Simulation summary

formula & symmetry & case & theory & result \\
\hline
C$_{14}$H$_{20}$CuN$_4$O$_{12}$Zn(100) surface & P$\bar{1}$, no. 2 & O-terminated, with H and HO beneath & r²SCAN+rVV10 & site-projected magnetic moment of the outermost Cu atoms 0.64 μB \\
ScCrS$_3$ (scandium chromium sulfide) & R$\bar{3}$, no. 148 & (0001) facet, Cr-terminated, with 3 S beneath & r2SCAN meta-GGA & site-projected magnetic moment of the outermost Cr atoms 2.67 μB \\